DFT results

The reaction Hf(NMe2)4 → C8H23HfN4* + H* (by C-H scission; Hf(NMe2)4 = tetrakis(dimethylamido)hafnium) at a full inhibitor layer of trichloro(propyl)silane (bound by Si(nPr)Cl3 → SiC3H7Cl* + 2 Cl*; 1.3 per nm²) on bare Ru(0001) (1.57 nm² cell, gas at 10 Pa) was studied in transition-state theory on r²SCAN+rVV10 (remark: not checked against measurements; assumes that the H is carried off; with estimated vibrations), where its log10 of the net rate per site in s⁻¹, ignoring competing reactions (150 °C) equals 4.1, its log10 of the net rate per site in s⁻¹, ignoring competing reactions (250 °C) equals 4.1 and its log10 of the net rate per site in s⁻¹, ignoring competing reactions (350 °C) equals 4.0.